Calculations on Mn replacing Ni in Ni3CoSi8 in Pm-3m, cubic (1 in 6) with rSCAN (remark: doubtful: it includes the strain energy of another functional's geometry) yield a substitution energy E_sub of 0.8 eV. With r²SCAN, we obtain for Ag substituting for Sn in SnSb2S2Te2 in R-3m (14.3% Ag) a lattice constant a of 4.144 Å, a c of 37.88 Å, a ⟨d⟩ from the doped site to its 6 NNs of 2.816 Å and a relative change in mean atomic volume of -1.258 %. With PBE+D3(BJ), we obtain for a free-standing 2D crystal of ordered Sb2Se1.5Te1.5 in Pm, monoclinic (2 layers) a cleavage energy Ecl of 0.6 J/m². Measurements on VO2 (P42/mnm) find a = 4.555, c = 2.851 Å (rutile) and a density of 4.65 g/cm³ (tetragonal, theoretical density). Calculations on rutile VO2 in P42/mnm with GGA-PBE yield a lattice constant a of 4.584 Å, a c of 2.838 Å, a crystallographic density Dx of 4.619 g cm⁻³, an average nearest-neighbor distance ⟨dNN⟩ of 1.922 Å and a minimum distance between any two atoms of 1.922 Å.